[AM05] LaZnSi2 [P21/m], +0.75% strain applied along the [100] axis: density of states within about 0.2 eV of the Fermi level = 0.364 states/eV per atom